compound & space group & functional & remark & directional harmonic mean hole mass ⟨1/m$_h$*⟩⁻¹ [mₑ] \\
\hline
Cs$_2$BaCd$_2$S$_4$ & C2/m, monoclinic & r²SCAN & doubtful & 1.670 \\